{"compound": "TiN(111), with a full layer of O in the places of the next N, and H on one O in three", "system": "reaction O-H* + Hf(NO3)4 → O-Hf(NO3)3* + HNO3, 0.93 nm² cell, gas at 10 Pa", "method": "transition-state theory on r2SCAN+rVV10", "remark": "this method missed its lab check on sticking probabilities; a lower path may exist; includes a rearrangement of the surface", "Arrhenius E_a of the reaction from the adsorbed state at 250 °C [eV]": 1.31, "log10 of the pre-exponential factor for the reaction from the adsorbed state in s⁻¹ at 250 °C": 13.7, "log k (base 10, k in s⁻¹) for the surface reaction from the adsorbed state at 250 °C": 1.2}